r2SCAN+SOC predicts that a neutral missing gallium atom (6-fold site) in Ga3In3S8 (Imm2, no. 44) (28-atom cell, from the pure elements) (remark: doubtful: it includes the strain energy of another functional's geometry) has a formation energy of -0.5 eV.

hybrid DFT (HSE06) gives neutral interstitial oxygen in LuLiS2 (R-3m, no. 166) (28-atom cell, from the pure elements) (remark: doubtful: it includes the strain energy of another functional's geometry) a formation energy of -0.6 eV.

MACE-MPA-0+D3(BJ) (machine-learned potential) predicts that a neutral missing zinc atom (site 3 of 3) in Zn6S2Se3Te (P-4m2, no. 115) (24-atom cell, from the pure elements) has a formation energy of 3.2 eV.

DFT (PBEsol) predicts that the (110) surface plane of PdPt4Co (P4/mmm, no. 123) (7.7 Å film) has a net magnetic moment of 0.5 μB/atom.

PBEsol+DMFT predicts that a (110) film of VFeGa (about 10 Å thick, with In for the outermost Ga) has a largest lasting moment of a d shell in the paramagnet of 0.530 μB, a largest instantaneous moment of a d shell of 1.911 μB and a mass enhancement of the quasiparticles of 1.496.

DFT (PBEsol) gives a neutral Mn-on-Al antisite (site 1 of 3) in MnAl5 (P6322) (36-atom cell) a density of states within about 0.4 eV of the Fermi level of 0.408 states/eV per atom, a spin polarisation near the Fermi level of -10.74 %, a net spin moment of the cell of 5.558 μB and a largest spin moment on one atom of 2.664 μB.

DFT (LDA) gives the (001) surface plane of Sn2CuBa (Cmcm, no. 63) (4.6 Å film) a density of states within about 0.2 eV of the Fermi level of 0.698 states/eV per atom.

r2SCAN+SOC gives a substitutional germanium impurity at the aluminum site (site 1 of 3) in Al6PtNi3Ru2 (P4/mmm, no. 123) (8.33% Ge) a density of states within about 0.4 eV of the Fermi level of 0.392 states/eV per atom.

TM predicts that the (001) surface of Ti4VN4 (I4/m) (6.3 Å film) has a net magnetic moment of 0.1 μB/atom.

hybrid DFT (HSE06) gives the (010) surface plane of NbRhO4 (P2/c, no. 13) (11.4 Å film) an ionization energy of 7.7 eV.

DFT (r2SCAN) gives the (11-20) surface of Sc2SiSe (R-3m) (5.7 Å film) a density of states within about 0.2 eV of the Fermi level of 0.767 states/eV per atom.

PET-OMat-S (machine-learned potential) gives Ga2Au2Ba (I4/mmm, no. 139) a lowest optical phonon at the zone centre (negative if imaginary) of 53.22 cm⁻¹.